DFT-PBEsol gives tetragonal MnGaGe (space group P4/nmm, tetragonal) a DOS near EF (about ±0.4 eV) of 0.590 states/eV per atom, a spin polarization near the Fermi level of -39.14 % and a maximum atom-resolved spin moment of 1.787 μ_B. When it is measured, the ordered moment is 1.66 μB (Cu2Sb type, for Mn, M(I) site).
DFT-PBEsol predicts that a Ba-on-Sr substitution in orthorhombic Sr2Ag4ZnSn3 (space group C222, orthorhombic) (1 in 6) has a DOS near EF (about ±0.4 eV) of 0.446 states/eV per atom.
hybrid DFT (HSE06) predicts that S substituting for F (2-fold site) in Zn2SiF8 (space group C2/m) (1 in 24) (remark: doubtful) has a calculated largest eigenvalue gap in the neighborhood of the Fermi level of 3.053 eV.
PET-OMat-S (machine-learned potential) predicts that rhombohedral BaTiH4 (space group R-3m, rhombohedral) has an atomic volume of 12.1 A^3/atom.